Simulation summary

Formula & Space group & Method & HSE06 band gap [eV] & measured \\
\hline
KCoO2 & I-42d & HSE & 2.78 & - \\
tetragonal EuZnH$_{4}$ & I4$_{1}$/a, No. 88 & HSE & 1.82 & - \\
monoclinic Mn$_{3}$CrPN$_{5}$ & P2$_{1}$, No. 4 & HSE & 0.83 & - \\
orthorhombic CaFe$_{3}$O$_{5}$ & Cmcm, No. 63 & HSE & 0.50 & - \\
Sr2BiFeO6 & I4/m & HSE & 1.83 & - \\
rhombohedral AlCrO$_{3}$ & R3c, No. 161 & HSE & 4.76 & - \\
rhombohedral Sb$_{2}$Te$_{3}$ & - & HSE & 0.23 & band gap = 0.3 eV (300 K) \\
rhombohedral MnZrO$_{3}$ & R3c, No. 161 & HSE & 4.59 & - \\